Computed values

Formula, Space group, Theory, ΔE_f [eV atom⁻¹]
SrMgZnSn₂, "P4/nmm, No. 129", r²SCAN, -0.48